NiFe3Cr2(PO4)6 (P1) / r2SCAN+U / largest on-site spin moment (sphere-integrated) 3.96 Bohr magnetons
SrMg3Zn3 (No. 176) / DFT-r2SCAN / Im ε_inter at ħω = 3 eV 7.0 / Im ε_inter at ħω = 5 eV 2.0